DFT results

When CuAuSn$_{2}$Sb$_{2}$ (P$\bar{4}$m2) is calculated with DFT (PBEsol), the energy of mixing from AuSnSb and CuSnSb in the F-43m structure is 10.04 meV/atom.